Ga<sub>2</sub>Cs<sub>2</sub>AsPO (Cm, #8)
functional: OFR2
formation energy from the elements: -0.9 eV per atom

ellisite (Tl<sub>3</sub>AsS<sub>3</sub>) (R3m, #160)
functional: DFT (PBEsol)
formation energy from the elements: -0.3 eV per atom